Computed values

Formula & Symmetry & Case & Method & Remark & Result \\
\hline
tetragonal Rh$_2$RbP$_2$ & I4/mmm, no. 139 & - & r2SCAN & - & mass per unit volume 5.57 g/cm³; decomposition energy (negative if stable) -107 meV atom⁻¹; E$_{coh}$ 4.53 eV per atom; density of states at the Fermi level 0.27 per eV per atom \\
δ-NbH$_2$ & - & - & r2SCAN+rVV10 & - & formation enthalpy -0.29 eV per atom \\
trigonal Sn$_2$LiRbP$_2$ & P-3m1, no. 164 & gap: HSE06, wavelength: 589, thickness: 500 & r2SCAN with independent particles and HSE06's gap, where absorption reaches 1 per μm & by direct transitions alone, 0.24 eV above the indirect gap & absorption onset (α = 1 μm⁻¹) 0.93 eV \\
orthorhombic Al$_6$Hf & Cmmm, no. 65 & - & r2SCAN & - & calculated band gap E$_g$ 0.00 eV \\
orthorhombic La$_3$Li$_2$O$_6$ & Fmmm, no. 69 & treated as non-magnetic & r2SCAN & - & formation enthalpy -2.98 eV per atom \\
PdCuAl2 & Fm-3m & - & r2SCAN, from the Fermi surface & - & ⟨ω$_p$⟩ 7.64 eV \\
orthorhombic Ba$_2$Na$_2$TeF$_4$ & Cmmm, no. 65 & - & the Bethe-Salpeter equation (on r2SCAN's bands) & - & S$_1$ exciton binding energy (BSE) 0.763 eV; E(first bright exciton) − E(S$_1$) 0.000 meV; singlet–triplet exchange splitting of the lowest exciton 99.8 meV \\
NbO2I & Ama2 & - & G₀W₀@r2SCAN (with r2SCAN's spin-orbit coupling added) & - & minimum vertical band gap from one-shot GW with spin-orbit coupling 2.38 eV; calculated direct QP gap minus fundamental QP gap (G_0W_0, SOC included) 0.15 eV \\